Q: What does SCAN give for Mg2Cu6C (space group Fm-3m) (remark: doubtful)?
A: The mean density of states in a window of roughly ±0.2 eV centred on EF is 0.312 states/eV per atom.

Task: estimate the PET-MAD-S 1.6 (machine-learned potential) result for ZnN6 (space group C2) (+3% uniaxial strain along [100]).
Answer: V/N 14.5 Å3/atom

Task: estimate the DFT (r2SCAN) result for GaAl2N3 (space group P3m1) (-1% biaxial strain in the (0001) plane).
Answer: out-of-plane strain normal to (0001) 0.382 %

Task: estimate the hybrid DFT (HSE06) result for TaPdGe2 (space group P4/nmm).
Answer: bulk modulus K 168 GPa

Task: estimate the HSE03 result for LaTa2Ru3 (space group P4/mmm).
Answer: V/N 17.8 Å3/atom

Task: estimate the DFT (PBEsol) result for TiV4Mo3 (space group P4/mmm).
Answer: lowest zone-centre optic mode frequency (negative when imaginary) 136.6 cm-1

Task: estimate the hybrid DFT (HSE06) result for Ca4LaYN4 (space group P2/m).
Answer: formation energy per atom -1.04 eV/atom

Q: What does rSCAN give for Pd6GeSi2 (space group P-6)?
A: The theoretical Eg is 0.00 eV.

Task: estimate the HSE06+BSE result for LaNbO4 (space group Cmc2_1) (remark: doubtful).
Answer: Eb (lowest direct exciton) 0.658 eV, optical gap (lowest bright exciton) 4.143 eV and real part of the complex refractive index at 589 nm with excitonic effects 2.263
Measurements on LaNbO4 (C2/c) find a refractive index of 2.105 (at 589 nm, middle principal value).

Q: What does hybrid DFT (HSE06) give for Ti8Ni2AgPd (space group I4/mmm)?
A: The formation energy per atom is -0.27 eV/atom.

Q: What does DFT (r2SCAN) give for RbCsI2S6 (space group Pm)?
A: The V/N is 33.3 Å3/atom.

Task: estimate the PET-OMat-S (machine-learned potential) result for Ti6Nb2VZn3 (space group Cmmm).
Answer: lowest zone-centre optic mode frequency (negative when imaginary) 51.51 cm-1